DFT results

## the aqueous conversion of [Co(C3H2O4)(OH)(H2O)3] (octahedral, singlet, ligand bound by 2 carboxyl O) to [Co(C3H2O4)(OH)(H2O)4] (octahedral, singlet, ligand bound by 1 carboxyl O), balanced by liquid water; ligand, in any protonation state: malonate
r2SCAN-D4/SMD//B3LYP-D4 with no outer waters results
remark: not checked against measurements
ΔG°(25 °C): 27.3 kJ/mol

## the aqueous conversion of [Hf(C4H6NO4)(OH)3(H2O)2] (distorted octahedral, singlet, ligand bound by 1 carboxyl O, protonated at amine N) to [Hf(C4H5NO4)(OH)2(H2O)] (octahedral, singlet, ligand bound by 1 amine N and 2 carboxyl O), balanced by liquid water; ligand, in any protonation state: L-aspartate
r2SCAN-D4/SMD//B3LYP-D4 with no outer waters results
remark: not checked against measurements
ΔG°(25 °C): 4.9 kJ/mol